Task: estimate the r2SCAN meta-GGA result for Ba₅Ca₂Th₂O₁₁ [I4/mmm, no. 139].
Answer: density ρ 6.41 g/cm^3, energy above the lowest-energy combination of other phases 98 meV per atom and crystal binding energy relative to isolated atoms 6.07 eV per atom

Q: What does r2SCAN meta-GGA give for Ti₂IrB₂ [P4/mbm, no. 127]?
A: The density ρ is 9.29 g/cm^3, the crystal binding energy relative to isolated atoms is 6.80 eV per atom and the electronic DOS g(EF) is 0.42 per eV per atom.

Task: estimate the DFT (PBE) result for rhombohedral AgSbTe₂.
Answer: density ρ 7.02 g/cm^3, energy above the lowest-energy combination of other phases 12 meV per atom, crystal binding energy relative to isolated atoms 2.60 eV per atom and electronic DOS g(EF) 0.27 per eV per atom
Experiment gives AgSbTe2 (Fm-3m) a density of 7.12 g/cm³ (X-ray density).

Task: estimate the r2SCAN meta-GGA result for NaYTe₂ [R3̄m, no. 166].
Answer: density ρ 4.80 g/cm^3, energy above the lowest-energy combination of other phases -103 meV per atom and crystal binding energy relative to isolated atoms 4.02 eV per atom

Task: estimate the r2SCAN+rVV10 result for CsInSb2 [C2/m].
Answer: density ρ 5.28 g/cm^3, energy above the lowest-energy combination of other phases 16 meV per atom and crystal binding energy relative to isolated atoms 2.70 eV per atom

Q: What does r2SCAN+rVV10 give for ThOsBr [P3̄m1, no. 164]?
A: The density ρ is 9.84 g/cm^3, the energy above the lowest-energy combination of other phases is 52 meV per atom, the crystal binding energy relative to isolated atoms is 6.47 eV per atom and the electronic DOS g(EF) is 0.52 per eV per atom.

Q: What does HSEsol give for KHgSb [P63/mmc]?
A: The density ρ is 5.91 g/cm^3 and the energy above the lowest-energy combination of other phases is -73 meV per atom.

Task: estimate the r2SCAN+U result for U₃O₈ [Cmcm, no. 63].
Answer: density ρ 8.23 g/cm^3 and energy above the lowest-energy combination of other phases -12 meV per atom
Experimentally, U3O8 (Cmcm) has a density of 8.38 g/cm³ (β, orthorhombic).